Computed values

At the DFT (PBEsol) level, the band of the Si-O stretch of OH bonded to Si (mixed with the bend of OH bonded to Si; motion of the slab's own bonds; the higher in wavenumber of 2 such; one mode per cell) at the reacting site before the step O-H* + Ir(MeCp)(chd) → O-Ir(chd)* + MeCpH (chd = 1,3-cyclohexadiene) on α-cristobalite SiO<sub>2</sub>(101) surface with 4.9 single silanol groups per nm² (cell area 1.6 nm²) shows a mean bond distance of the stretching bonds of 1.641 angstrom.
According to HISS, O vacancy close to the GaN(0001)/Al<sub>2</sub>SiO<sub>5</sub> interface (at 3.3 Å from interface 1 into amorphous Al<sub>2</sub>SiO<sub>5</sub> (GaN (0001), Ga face, against Al<sub>2</sub>SiO<sub>5</sub>), site bonded to 2 Al plus 1 Si) (remark: one site in one model; includes a wider rearrangement of the stack; not converged with the cell's size; a lower structure may be missing; the same calculation in HSE06 missed its lab check) has an energy of the +2/0 transition level relative to the valence-band edge of GaN of 3.56 eV.
At the r2SCAN on HSE06 geometries level, Al on Y's site in cubic Y2O3 (Ia-3) (charge -1, spin 1/2, on the Y site with 6 O at a mean 2.28 Å, about C1 symmetry, nucleus: Al with 4 O at 1.85 to 1.89 Å, part of the defect, 3.64 Å from the atom with the most spin) (remark: the isotropic part lacks core polarization) shows an isotropic component of the aluminum-27 hyperfine interaction of 19.9 MHz and a ²⁷Al anisotropic hyperfine constant b (A∥ = a + 2b) of 0.54 MHz.
At the RPBE//rev-vdW-DF2 level, the decomposition of SiClI<sub>2</sub>* into SiClI* and I* over the Mo/Si-terminated (110) facet of MoSi<sub>2</sub> in its tetragonal phase (remark: not checked against measurements) shows a surface reaction energy ΔE, each adsorbate in its own cell of 0.01 eV.
At the r2SCAN on HSE06 geometries level, a nearest-neighbor In<sub>Ga</sub>–Li<sub>Ga</sub> pair in alpha-GaN (charge -1, spin 1/2, about Cs symmetry, nucleus: N with 2 Ga at 1.88 Å, 1 Li at 1.95 Å and 1 In at 2.08 Å, 3.24 Å from the atom with the most spin) (remark: in a test radical the isotropic part was over 25% off the all-electron value) shows an a<sub>iso</sub>(¹⁴N) of 7.26 MHz and a ¹⁴N anisotropic hyperfine constant b (A∥ = a + 2b) of 3.50 MHz.
According to DFT (PBEsol), layered hexagonal ZnO alloyed with Ca (8.33% of the cation sublattice), flat layers imposed (epitaxial constraint: wurtzite-phase (0001), biaxial strain 0%, single quasirandom configuration, Zn<sub>44</sub>Ca<sub>4</sub>O<sub>48</sub>) (remark: not checked against measurements) has an a of 3.272 angstrom and a unit-cell dimension along the c axis of 4.943 angstrom.
At the LAK on r2SCAN geometries level, a Ga atom (bonded to 4 O; 3.59 Å from the defect) at an O vacancy holding two H (charge 0; as two H on metals; the missing O was bonded to 2 In and 1 Ga; nearest metals Ga at 1.9 Å, Ga at 2.7 Å, In at 2.9 Å, Ga at 3.2 Å and In at 3.3 Å) in amorphous ternary oxide containing indium and gallium in a mole ratio of 1 to 2 (remark: such values missed their lab check; a learned potential made the glass; the sign means little, as η is near 1) shows a ⁷¹Ga NMR quadrupolar coupling parameter C_Q of -23.4 MHz.
According to r2SCAN+rVV10//rev-vdW-DF2, the reaction HCHO* → CH2* + O* on Ru(0001) precovered with 11.8 F per nm² (1.02 nm² cell) (remark: the same calculation in rev-vdW-DF2 missed its lab check on clean surfaces' barriers; the barrier may be far too high, as the path may not begin at the reactant's lowest pose) has a transition-state energy relative to the adsorbed reactant of 2.12 eV, a reverse activation barrier from the separately adsorbed products of 1.57 eV, an E<sub>TS</sub> − E(gas-phase reactant) of 0.84 eV and a transition-state destabilization relative to the clean surface, both energies referenced to the gas (positive = less stable) of 1.56 eV.
At the r2SCAN meta-GGA level, a Ga atom (bonded to 4 O; 2.93 Å from the defect) (the lower in shift of 2 such) at an O vacancy holding one H (charge -1; as H on metal; the missing O was bonded to 2 Ga and 1 Zn; nearest metals Ga at 1.4 Å, Ga at 2.1 Å, Zn at 2.6 Å, Ga at 2.9 Å and Ga at 3.1 Å) in amorphous phase of In-Ga-Zn-O with 1:2:1 cation stoichiometry (remark: not checked against measurements; a learned potential made the glass; it may ionize in a larger cell; metals trap two of the electrons, and in HSE06 such forms are almost never as stable as charge +1; without the cell's charged background, about 0.2 eV higher per unit of positive charge; with the core hole its sign may differ) shows a Ga 1s BE shift (initial state only) vs. mean Ga BE of the defect-free film of -0.19 eV and an initial-state Ga 1s core-level binding energy shift relative to the same atom in the defect-free structure of -0.01 eV.
At the r2SCAN meta-GGA level, a nearest-neighbor Ca<sub>Ga</sub>–Si<sub>Ga</sub> pair in monoclinic Ga<sub>2</sub>O<sub>3</sub> (charge 0, at a 6-fold site of Ga and a 4-fold site of Ga, C1 symmetry, local vibrational mode: the 4th highest of 4, mostly of atoms other than the defect's Si) (remark: its lab check passed, but had no case like this; may lie within the host's longitudinal optical band) shows a Δω<sub>harm</sub> (²⁸Si→³⁰Si at defect Si) of -2.4 1/cm.
At the rev-vdW-DF2 level, an ordered monolayer of the carboxylic acid C13H26O2 (R-COOH → RCOO* + ½ H2, R = dodecyl) on bare CoSi2(111), ending in a Si-Co-Si trilayer (remark: this kind of calculation missed its lab check; at one density or more, includes a rearrangement of the surface) shows a surface coverage that minimizes the energy per molecule (out of 3.28, 4.1 and 5.47) of 4.10 molecules/nm².
At the r2SCAN with HSE06 band edges level, Pd<sub>Zr</sub> in ordered Hf<sub>0.5</sub>Zr<sub>0.5</sub>O<sub>2</sub> (P2<sub>1</sub>, no. 4) (ordered alloy) (remark: less sure for a partly filled d or f shell; the host's gap may be too narrow) shows an E(2+/0) - E<sub>VBM</sub> of 0.86 eV, an E<sub>CBM</sub> - E(2+/0) of 4.85 eV, an acceptor ionization energy (0/-) of 2.12 eV, an E<sub>CBM</sub> - E(0/-) of 3.59 eV, an E(-/2-) - E<sub>VBM</sub> of 2.82 eV and an E<sub>CBM</sub> - E(-/2-) of 2.88 eV.
At the r2SCAN+rVV10 level, a free-standing wurtzite (P6_3mc) GaN(10-10) slab with 6 cation layers (bare 2×1 supercell of 33 Å² with 1 Y substituting for Ga, dopants in the surface cation layer) (remark: not checked against measurements) shows a site-averaged yttrium effective coordination number of 3.0, an average bond length around yttrium of 2.186 angstrom, a mean net atomic charge of Y from Bader analysis of 2.00 e and a mean per-bond change in bond vector at large distances from the dopants of 0.00 angstrom.
According to r2SCAN+rVV10 on rev-vdW-DF2 geometries, an ordered monolayer of the sulfonic acid C12H26O3S (R-SO3H → RSO3* + ½ H2, R = dodecyl) on bare (111)-oriented platinum surface (2-molecule cell, 4.28 molecules/nm²) (remark: not checked against measurements; includes a rearrangement of the surface) has a ΔE<sub>rxn</sub> per molecule (vs uncoated surface + gas, negative if favourable) of -1.63 eV.
According to r2SCAN+rVV10, a Si atom (in C7H20NSi, which has no bond to the surface; bonded to 3 C and N) of reacted SiMe3(NEt2) (turned into C7H20NSi (with H from the slab, with no bond to the surface)) on TiO<sub>2</sub>(001) (anatase, hydroxylated, terminal OH at 4.7 nm⁻²) (areal coverage of 0.78 per square nanometer) (remark: the real surface's full reconstruction is left out; other products may be lower) has a shortest Si–C bond of 1.85 angstrom, a longest Si–C bond of 1.87 angstrom, a d_Si-N of 1.86 angstrom and a height above the topmost non-hydrogen atom of the adsorbate-free surface of 2.7 angstrom.
At the RPBE//rev-vdW-DF2 level, bond cleavage in SiH<sub>4</sub>* to yield SiH<sub>3</sub>* and H* on Ir(111) with an acetylacetonate adlayer of 1.9 ligands nm⁻² (1.61 nm² cell, acac: acetylacetonate) (remark: the path may rise further; any barrier to entering the layer is left out; only an estimate, as no saddle converged) shows an E<sub>TS</sub> − E(gas-phase reactant) of 0.45 eV.